Within DFT (PBEsol), Sc3B5As4P4 [No. 6] is found to have a mean nearest-neighbour distance of As of 2.053 Å and a mean nearest-neighbour distance of P of 1.933 Å.